Computed values

At the HISS level, the neutral point defect V_Mg in InMg2N (space group R-3m, No. 166) (28-atom cell) (remark: doubtful) shows an electronic DOS in a window of about ±0.4 eV centered on the Fermi energy of 0.194 states/eV per atom.
According to LAK, the point defect Pb_Pd in MoSi2-type PdTi2 (1 in 9) has an electronic DOS in a window of about ±0.4 eV centered on the Fermi energy of 0.708 states/eV per atom.
At the HISS level, ordered CrTeBr0.5I0.5 (space group Pmm2, No. 25) shows a total magnetic moment per atom of 1.00 μB per atom.
According to r²SCAN+rVV10, a (110) slab of thortveitite-type Mn2As2O7 (10.4 Å film) (remark: not the ground state; doubtful: the result may have an error that comes from the set-up or the analysis) has a maximum atom-resolved spin moment of 4.405 Bohr magnetons.
According to PBEsol, SnPbS2 (space group C2/m, No. 12) (remark: doubtful: it relaxed to a cell whose proportions differ from the given one's by over 8%) has a formation energy of -0.51 eV per atom.
According to vdW-DF, Nb3S4 (space group P-3m1, No. 164) (remark: doubtful: it includes the strain energy of another functional's geometry) has a formation energy of -1.13 eV per atom.
At the HSE06 level, Zr2Hf6Ti (space group Amm2, No. 38) shows a computed energy gap of 0.00 eV.
At the LDA level, the point defect Mo_Ta (site 1 of 2) in 6R-TaS2 (1 in 8) (remark: doubtful: the cells may differ in a second way, such as a distortion that only some of them made, so their differences needn't come from the stated change) shows an electronic DOS in a window of about ±0.4 eV centered on the Fermi energy of 0.553 states/eV per atom.